Crystal; Space group; System; Functional; Remark; Result
CuAl₂; I4/mcm; C-N interstitial pair, θ phase, 96-atom host supercell, pair separation 3.47 Å, 1 common host neighbor, C coordinated by 5 Al and N by 4 Al; PBEsol on rescaled r2SCAN geometries; not checked against measurements; binding energy of the complex (positive if association is favoured) 0.274 eV
1T-HfS₂ monolayer, free-standing, with one top-side S point vacancy and one Ir atom; -; -; RPBE on r2SCAN+rVV10 geometries; the same calculation in r2SCAN+rVV10 missed its lab check; "E_sheet + E_free atom − E_sheet+atom at the most stable site 5.50 eV; saddle-point energy for permeation relative to the free atom -3.60 eV; energy at the most stable site relative to an adatom on the pristine sheet -1.36 eV; energy difference between the penetration transition state and an adatom on the pristine sheet, positive if the transition state is higher 0.53 eV"
1T-HfSe₂ monolayer, free-standing, with one top-side Se point vacancy and one Bi atom; -; -; r2SCAN+rVV10; "this method missed its lab check; may not be converged"; "E_sheet + E_free atom − E_sheet+atom at the most stable site 2.96 eV; saddle-point energy for permeation relative to the free atom 1.42 eV; energy change on moving one Bi atom from the bulk to its most stable site -0.41 eV; energy of the penetration transition state referenced to bulk Bi 3.97 eV; energy at the most stable site relative to an adatom on the pristine sheet -2.69 eV; energy difference between the penetration transition state and an adatom on the pristine sheet, positive if the transition state is higher 1.68 eV"
single Na atom on Se-deficient freestanding monolayer 1T-PtSe₂, with a closest pair of Se atoms removed from the top and bottom surfaces; -; -; rev-vdW-DF2 on r2SCAN+rVV10 geometries; the same calculation in r2SCAN+rVV10 missed its lab check; "E_sheet + E_free atom − E_sheet+atom at the most stable site 2.45 eV; saddle-point energy for permeation relative to the free atom -0.76 eV; energy at the most stable site relative to an adatom on the pristine sheet -0.96 eV; energy difference between the penetration transition state and an adatom on the pristine sheet, positive if the transition state is higher 0.74 eV"
one Pt atom on free-standing pristine monolayer 1T-HfSe2; -; -; rev-vdW-DF2 on r2SCAN+rVV10 geometries; "the same calculation in r2SCAN+rVV10 missed its lab check; may not be converged"; "E_sheet + E_free atom − E_sheet+atom at the most stable site 4.70 eV; saddle-point energy for permeation relative to the free atom -3.39 eV"
single Zr atom on free-standing monolayer 1H-WS₂ with a single W vacancy; -; -; RPBE on r2SCAN+rVV10 geometries; the same calculation in r2SCAN+rVV10 missed its lab check; "E_sheet + E_free atom − E_sheet+atom at the most stable site 12.22 eV; energy at the most stable site relative to an adatom on the pristine sheet -10.46 eV"
Cu; Fm3̄m; Ni_Cu-O_i pair, supercell size: 108 sites; RPBE on rescaled r2SCAN geometries; not checked against measurements; E_bind for the most energetically favourable geometry found (positive if bound) 0.052 eV
single Co atom on S-deficient freestanding monolayer 1T-PtS₂, with a closest pair of S atoms removed from the top and bottom surfaces; -; -; r2SCAN+rVV10; "this method missed its lab check; the empty opening is metastable; a lower state that displaces an atom of the sheet isn't counted"; "E_sheet + E_free atom − E_sheet+atom at the most stable site 4.22 eV; energy change on moving one Co atom from the bulk to its most stable site 0.67 eV; energy at the most stable site relative to an adatom on the pristine sheet -1.82 eV"
one manganese atom on free-standing monolayer 1H-MoSe₂ with oxygen in place of one selenium of the upper face; -; -; rev-vdW-DF2 on r2SCAN+rVV10 geometries; the same calculation in r2SCAN+rVV10 missed its lab check; "E_sheet + E_free atom − E_sheet+atom at the most stable site 1.26 eV; saddle-point energy for permeation relative to the free atom 0.27 eV; energy at the most stable site relative to an adatom on the pristine sheet -0.64 eV; energy difference between the penetration transition state and an adatom on the pristine sheet, positive if the transition state is higher 0.88 eV"
one tungsten atom on an unsupported, defect-free monolayer of 1H-MoTe₂; -; -; r2SCAN+rVV10; this method missed its lab check; "E_sheet + E_free atom − E_sheet+atom at the most stable site 5.65 eV; saddle-point energy for permeation relative to the free atom -1.28 eV; energy change on moving one W atom from the bulk to its most stable site 2.71 eV; energy of the penetration transition state referenced to bulk W 7.08 eV"
one Co atom on free-standing pristine monolayer 1H-TaS2; -; -; rev-vdW-DF2; the same calculation in r2SCAN+rVV10 missed its lab check; "E_sheet + E_free atom − E_sheet+atom at the most stable site 4.40 eV; saddle-point energy for permeation relative to the free atom -2.25 eV; energy change on moving one Co atom from the bulk to its most stable site 0.77 eV; energy of the penetration transition state referenced to bulk Co 2.92 eV"
single K atom on free-standing monolayer 1H-TaS₂ with a single Ta vacancy; -; -; rev-vdW-DF2; the same calculation in r2SCAN+rVV10 missed its lab check; "E_sheet + E_free atom − E_sheet+atom at the most stable site 3.42 eV; saddle-point energy for permeation relative to the free atom -1.19 eV; energy change on moving one K atom from the bulk to its most stable site -2.59 eV; energy of the penetration transition state referenced to bulk K -0.36 eV; energy at the most stable site relative to an adatom on the pristine sheet -0.01 eV; energy difference between the penetration transition state and an adatom on the pristine sheet, positive if the transition state is higher 2.22 eV"
single Nb atom on freestanding 1H-WSe₂ monolayer with an Se divacancy formed by removing the top and bottom Se atoms of one column; -; -; RPBE on r2SCAN+rVV10 geometries; the same calculation in r2SCAN+rVV10 missed its lab check; "E_sheet + E_free atom − E_sheet+atom at the most stable site 4.37 eV; saddle-point energy for permeation relative to the free atom -1.99 eV; energy at the most stable site relative to an adatom on the pristine sheet -3.14 eV; energy difference between the penetration transition state and an adatom on the pristine sheet, positive if the transition state is higher -0.77 eV"
isolated Na atom on substrate-free 1H-MoS₂ single layer with a same-side S vacancy pair on nearest-neighbour sites of the upper face; -; -; rev-vdW-DF2 on r2SCAN+rVV10 geometries; the same calculation in r2SCAN+rVV10 missed its lab check; "E_sheet + E_free atom − E_sheet+atom at the most stable site 2.26 eV; saddle-point energy for permeation relative to the free atom 4.30 eV; energy at the most stable site relative to an adatom on the pristine sheet -1.08 eV; energy difference between the penetration transition state and an adatom on the pristine sheet, positive if the transition state is higher 5.49 eV"
single Ru adatom on free-standing pristine graphene; -; -; r2SCAN+rVV10; this method missed its lab check; "E_sheet + E_free atom − E_sheet+atom at the most stable site 1.44 eV; saddle-point energy for permeation relative to the free atom 6.23 eV; energy change on moving one Ru atom from the bulk to its most stable site 5.23 eV; energy of the penetration transition state referenced to bulk Ru 12.90 eV"
single nickel atom on free-standing graphene with a four-atom vacancy centred on one C with its three neighbours, its 6 edge atoms each bonded to one H; -; -; r2SCAN+rVV10; this method missed its lab check; "E_sheet + E_free atom − E_sheet+atom at the most stable site 2.29 eV; saddle-point energy for permeation relative to the free atom -1.73 eV; energy change on moving one Ni atom from the bulk to its most stable site 2.55 eV; energy of the penetration transition state referenced to bulk Ni 3.12 eV; energy at the most stable site relative to an adatom on the pristine sheet -1.10 eV; energy difference between the penetration transition state and an adatom on the pristine sheet, positive if the transition state is higher -0.54 eV"
lone cadmium atom on a free-standing one-layer 1H-WSe₂ membrane with one missing Se atom in the top face; -; -; RPBE on r2SCAN+rVV10 geometries; the same calculation in r2SCAN+rVV10 missed its lab check; "E_sheet + E_free atom − E_sheet+atom at the most stable site -0.86 eV; saddle-point energy for permeation relative to the free atom 6.04 eV; energy at the most stable site relative to an adatom on the pristine sheet 0.71 eV; energy difference between the penetration transition state and an adatom on the pristine sheet, positive if the transition state is higher 5.89 eV"
single W atom on freestanding pristine monolayer 1T-PtSe₂; -; -; rev-vdW-DF2 on r2SCAN+rVV10 geometries; "the same calculation in r2SCAN+rVV10 missed its lab check; may not be converged"; "E_sheet + E_free atom − E_sheet+atom at the most stable site 6.01 eV; saddle-point energy for permeation relative to the free atom -5.09 eV"
one Mg atom on free-standing monolayer h-BN with a four-atom hole (one N and its three neighbours) whose 6 rim atoms each carry one H; -; -; rev-vdW-DF2 on r2SCAN+rVV10 geometries; the same calculation in r2SCAN+rVV10 missed its lab check; "E_sheet + E_free atom − E_sheet+atom at the most stable site 0.19 eV; saddle-point energy for permeation relative to the free atom 1.69 eV; energy at the most stable site relative to an adatom on the pristine sheet -0.04 eV; energy difference between the penetration transition state and an adatom on the pristine sheet, positive if the transition state is higher 1.84 eV"
single Mn atom on freestanding graphene with a divacancy reconstructed into three pentagons and three heptagons; -; -; HSE06+rVV10 on r2SCAN+rVV10 geometries; the same calculation in r2SCAN+rVV10 missed its lab check; "E_sheet + E_free atom − E_sheet+atom at the most stable site 1.60 eV; energy at the most stable site relative to an adatom on the pristine sheet -1.56 eV"
lone cesium (Cs) atom on free-standing monolayer hexagonal BN with a single B vacancy whose 3 surrounding atoms are O-substituted; -; -; HSE06+rVV10 on r2SCAN+rVV10 geometries; the same calculation in r2SCAN+rVV10 missed its lab check; "E_sheet + E_free atom − E_sheet+atom at the most stable site 0.50 eV; saddle-point energy for permeation relative to the free atom 7.04 eV; energy at the most stable site relative to an adatom on the pristine sheet -0.22 eV; energy difference between the penetration transition state and an adatom on the pristine sheet, positive if the transition state is higher 7.32 eV"
one Ga adatom on free-standing graphene with a ring vacancy, i.e. six atoms of one hexagon missing; -; -; rev-vdW-DF2 on r2SCAN+rVV10 geometries; the same calculation in r2SCAN+rVV10 missed its lab check; "E_sheet + E_free atom − E_sheet+atom at the most stable site 5.62 eV; energy at the most stable site relative to an adatom on the pristine sheet -4.60 eV"
Al; Fm3̄m; Ti_Al–F_Al pair (with F off-center), supercell of 108 sites, pair distance 4.97 Å, ideal sites 3.99 Å apart, no shared host neighbours, F with 3 neighbouring Al; RPBE on rescaled r2SCAN geometries; "the same calculation in r2SCAN missed its lab check on indium's pairs in Cu and Ag; takes r2SCAN's k-mesh correction, which is too large for this functional; may include binding to the vacancy beside F; the interaction reaches far, so further shells and periodic images may matter; may not be converged with the k-mesh"; binding energy of the complex (positive if association is favoured) 0.106 eV
one Sb atom on free-standing monolayer 1T-ZrS2 with two S vacancies, one in each face and as close as they can be; -; -; rev-vdW-DF2 on r2SCAN+rVV10 geometries; "the same calculation in r2SCAN+rVV10 missed its lab check; may not be converged; the empty opening is metastable"; "E_sheet + E_free atom − E_sheet+atom at the most stable site 3.77 eV; saddle-point energy for permeation relative to the free atom -2.24 eV; energy at the most stable site relative to an adatom on the pristine sheet -2.83 eV; energy difference between the penetration transition state and an adatom on the pristine sheet, positive if the transition state is higher -1.30 eV"
single Mo atom on S-deficient freestanding monolayer 1T-ZrS₂, with a closest pair of S atoms removed from the top and bottom surfaces; -; -; r2SCAN+rVV10; "this method missed its lab check; includes a lasting relaxation of the sheet; the empty opening is metastable"; "E_sheet + E_free atom − E_sheet+atom at the most stable site 3.89 eV; energy change on moving one Mo atom from the bulk to its most stable site 2.10 eV; energy at the most stable site relative to an adatom on the pristine sheet -0.33 eV"
Rh adatom on freestanding pristine h-BN monolayer, biaxially stretched by 4%; -; -; HSE06+rVV10 on r2SCAN+rVV10 geometries; the same calculation in r2SCAN+rVV10 missed its lab check; "E_sheet + E_free atom − E_sheet+atom at the most stable site 1.24 eV; saddle-point energy for permeation relative to the free atom 3.95 eV"
one Fe atom on substrate-free monolayer 1H-MoS₂ with a Mo-centred vacancy including three of its first-shell S atoms (cut from the top face); -; -; r2SCAN+rVV10; this method missed its lab check; "E_sheet + E_free atom − E_sheet+atom at the most stable site 5.45 eV; energy change on moving one Fe atom from the bulk to its most stable site -0.57 eV; energy at the most stable site relative to an adatom on the pristine sheet -3.38 eV"
lone Co adatom on a suspended h-BN sheet, one layer thick, with a tetravacancy of one N and its three neighbours, its 6 edge atoms each saturated with one H; -; -; rev-vdW-DF2 on r2SCAN+rVV10 geometries; the same calculation in r2SCAN+rVV10 missed its lab check; "E_sheet + E_free atom − E_sheet+atom at the most stable site 0.62 eV; saddle-point energy for permeation relative to the free atom 0.05 eV; energy at the most stable site relative to an adatom on the pristine sheet -0.07 eV; energy difference between the penetration transition state and an adatom on the pristine sheet, positive if the transition state is higher 0.61 eV"
one Al adatom on free-standing monolayer 1H-MoS₂ with a 21.8° pentagon/heptagon tilt grain boundary (S-S bonded); -; -; RPBE on r2SCAN+rVV10 geometries; the same calculation in r2SCAN+rVV10 missed its lab check; "E_sheet + E_free atom − E_sheet+atom at the most stable site 3.22 eV; energy at the most stable site relative to an adatom on the pristine sheet -2.22 eV"
one Al atom on free-standing graphene with a divacancy whose 4 rim atoms are replaced by N; -; -; rev-vdW-DF2 on r2SCAN+rVV10 geometries; the same calculation in r2SCAN+rVV10 missed its lab check; "E_sheet + E_free atom − E_sheet+atom at the most stable site 7.66 eV; energy at the most stable site relative to an adatom on the pristine sheet -6.51 eV"
single Na atom on freestanding graphene with a four-atom vacancy (one C atom and its three neighbours missing); -; -; RPBE on r2SCAN+rVV10 geometries; the same calculation in r2SCAN+rVV10 missed its lab check; "E_sheet + E_free atom − E_sheet+atom at the most stable site 2.06 eV; saddle-point energy for permeation relative to the free atom -1.02 eV; energy at the most stable site relative to an adatom on the pristine sheet -1.62 eV; energy difference between the penetration transition state and an adatom on the pristine sheet, positive if the transition state is higher -0.58 eV"
one Bi atom on free-standing monolayer 1T-ZrS2 with two S vacancies, one in each face and as close as they can be; -; -; HSE06+rVV10 on r2SCAN+rVV10 geometries; "the same calculation in r2SCAN+rVV10 missed its lab check; may not be converged; the empty opening is metastable"; "E_sheet + E_free atom − E_sheet+atom at the most stable site 3.77 eV; saddle-point energy for permeation relative to the free atom -1.84 eV; energy at the most stable site relative to an adatom on the pristine sheet -3.21 eV; energy difference between the penetration transition state and an adatom on the pristine sheet, positive if the transition state is higher -1.27 eV"